Calculated properties

Zr<sub>6</sub>PdGa (space group Pm-3)
functional: r2SCAN
density of states within about 0.2 eV of the Fermi level: 1.113 states/eV per atom

Sc<sub>4</sub>FeAl<sub>3</sub> (space group P4/mmm), +0.8% biaxial strain in the (001) plane
functional: LDA
density of states within about 0.2 eV of the Fermi level: 0.411 states/eV per atom

Pd<sub>2</sub>NiIn<sub>4</sub> (space group R-3m)
functional: r2SCAN
density of states within about 0.2 eV of the Fermi level: 0.471 states/eV per atom

ordered Ta<sub>0.5</sub>Nb<sub>0.5</sub>Au<sub>4</sub> (space group P4/m)
functional: r2SCAN
density of states within about 0.2 eV of the Fermi level: 0.748 states/eV per atom

Zr<sub>2</sub>Ru<sub>3</sub>PdSi<sub>2</sub>Ge (space group Amm2)
functional: WC
remark: doubtful: the average over energy may be far from the value at the Fermi level itself, and can even change the other way
density of states within about 0.2 eV of the Fermi level: 0.661 states/eV per atom

VFe<sub>2</sub>Ni<sub>3</sub> (space group P4/mmm)
functional: r2SCAN
density of states within about 0.2 eV of the Fermi level: 0.648 states/eV per atom
spin polarisation near the Fermi level: -19.26 %
largest spin moment on one atom: 2.840 μB

B2 NiTi (space group Pm-3m)
functional: PBEsol
density of states within about 0.2 eV of the Fermi level: 1.384 states/eV per atom
mean Fermi velocity: 3.431 10⁵ m/s

NbPtSTe<sub>3</sub> (space group P3m1)
functional: rVV10
density of states within about 0.2 eV of the Fermi level: 0.821 states/eV per atom

Sr<sub>2</sub>IrPt<sub>3</sub>In<sub>4</sub> (space group P-4m2), on the lattice of Sr2IrPt3Al4
functional: HSE06
remark: doubtful
density of states within about 0.2 eV of the Fermi level: 0.312 states/eV per atom

Cr<sub>2</sub>GaC MAX phase, -3% biaxial strain in the (0001) plane, other dimensions held
functional: PBEsol
density of states within about 0.2 eV of the Fermi level: 0.676 states/eV per atom
energy relative to the unstrained cell: 29.55 meV/atom
mean in-plane stress, positive in tension: -15.97 GPa

Ti<sub>3</sub>MoRu<sub>3</sub>Co (space group P4mm)
functional: PBEsol
density of states within about 0.2 eV of the Fermi level: 0.612 states/eV per atom
spin polarisation near the Fermi level: -4.13 %
shear modulus (Hill average): 91.70 GPa
Young's modulus (Hill average): 243.1 GPa
elastic constant C11: 365.1 GPa
elastic constant C12: 120.5 GPa

VSn<sub>2</sub>Se<sub>6</sub> (space group C2/m), +2% uniaxial strain along [010]
functional: MS-PBEl
density of states within about 0.2 eV of the Fermi level: 0.302 states/eV per atom
spin polarisation near the Fermi level: 64.41 %
largest spin moment on one atom: 1.495 μB

Ta<sub>3</sub>WO<sub>6</sub> (space group R3)
functional: r2SCAN
density of states within about 0.2 eV of the Fermi level: 0.549 states/eV per atom

ErNiAs (space group F-43m)
functional: PBEsol
density of states within about 0.2 eV of the Fermi level: 2.410 states/eV per atom
mean Fermi velocity: 0.492 10⁵ m/s
spin polarisation near the Fermi level: -93.98 %
shear modulus (Hill average): 42.38 GPa
Young's modulus (Hill average): 112.0 GPa
elastic constant C11: 188.1 GPa

HgSnSeTe (space group R3m)
functional: LDA
density of states within about 0.2 eV of the Fermi level: 0.404 states/eV per atom
mean Fermi velocity: 7.673 10⁵ m/s

ZrAg<sub>5</sub> (space group P4/mmm)
functional: TPSS
density of states within about 0.2 eV of the Fermi level: 0.478 states/eV per atom

L1₁-ordered PtCu, -0.5% uniaxial strain along [11-20]
functional: PBEsol
density of states within about 0.2 eV of the Fermi level: 0.426 states/eV per atom
mean Fermi velocity: 7.428 10⁵ m/s
energy relative to the unstrained cell: 0.291 meV/atom
uniaxial stress, positive in tension: -1.401 GPa

Zr<sub>2</sub>MoSb (space group P4/mmm)
functional: PBEsol
density of states within about 0.2 eV of the Fermi level: 0.674 states/eV per atom
mean Fermi velocity: 4.258 10⁵ m/s

ThCr2Si2-type SmCo2P2, uniaxial ε_[001] = +1.6%, ε⊥ = 0
functional: PBEsol
density of states within about 0.2 eV of the Fermi level: 2.126 states/eV per atom
spin polarisation near the Fermi level: 80.09 %
largest spin moment on one atom: 5.320 μB
energy relative to the unstrained cell: 1.593 meV/atom
uniaxial stress, positive in tension: 1.928 GPa

BaNiBr<sub>6</sub> (space group R-3m)
functional: WC
density of states within about 0.2 eV of the Fermi level: 0.390 states/eV per atom

AsS<sub>2</sub> (space group P-3m1)
functional: HSE06
density of states within about 0.2 eV of the Fermi level: 0.344 states/eV per atom

MnAu2Ag6 (space group P-1), -2% uniaxial strain along [100]
functional: PBEsol
density of states within about 0.2 eV of the Fermi level: 0.356 states/eV per atom
spin polarisation near the Fermi level: -19.74 %
largest spin moment on one atom: 4.066 μB
uniaxial stress, positive in tension: -1.088 GPa

Ti<sub>2</sub>V<sub>2</sub>CN<sub>3</sub> (space group Cmmm)
functional: vdW-DF3-opt1
density of states within about 0.2 eV of the Fermi level: 0.522 states/eV per atom

TaV<sub>2</sub>N<sub>3</sub> (space group R32)
functional: r2SCAN
density of states within about 0.2 eV of the Fermi level: 0.075 states/eV per atom
shear modulus (Hill average): 254.1 GPa
Young's modulus (Hill average): 613.9 GPa
elastic constant C11: 642.0 GPa
elastic constant C12: 210.9 GPa
elastic constant C13: 138.8 GPa

CoCu (space group Pm-3m)
functional: HSE06
density of states within about 0.2 eV of the Fermi level: 0.409 states/eV per atom
spin polarisation near the Fermi level: -46.65 %
largest spin moment on one atom: 2.196 μB

IrRhSi<sub>2</sub> (space group P2<sub>1</sub>/m), -1% biaxial strain in the (010) plane
functional: AM05
remark: doubtful: the average over energy may be far from the value at the Fermi level itself, and can even change the other way
density of states within about 0.2 eV of the Fermi level: 0.380 states/eV per atom

AuPd<sub>2</sub>CuSn<sub>2</sub> (space group P3m1)
functional: GAM
density of states within about 0.2 eV of the Fermi level: 0.306 states/eV per atom

ZnPbTi4N2 (space group P-6m2), +1.6% biaxial strain in the (0001) plane, other dimensions held
functional: LDA
density of states within about 0.2 eV of the Fermi level: 0.588 states/eV per atom
energy relative to the unstrained cell: 7.156 meV/atom
mean in-plane stress, positive in tension: 5.395 GPa

WNb4 (space group C2/m), on the lattice of WMo4
functional: GAM
density of states within about 0.2 eV of the Fermi level: 1.038 states/eV per atom

A15 V<sub>3</sub>Ir (space group Pm-3n), +3% shear strain between [110] and [001]
functional: optB88-vdW
remark: doubtful
density of states within about 0.2 eV of the Fermi level: 0.761 states/eV per atom

Ta<sub>2</sub>Al<sub>3</sub> (space group Cmcm), at 15 GPa
functional: LDA
density of states within about 0.2 eV of the Fermi level: 0.544 states/eV per atom

SrLa<sub>2</sub>Cu<sub>3</sub>Ag<sub>3</sub> (space group P-62m), -0.8% uniaxial strain along [11-20]
functional: PBEsol
density of states within about 0.2 eV of the Fermi level: 0.641 states/eV per atom
energy relative to the unstrained cell: 0.178 meV/atom
uniaxial stress, positive in tension: -0.360 GPa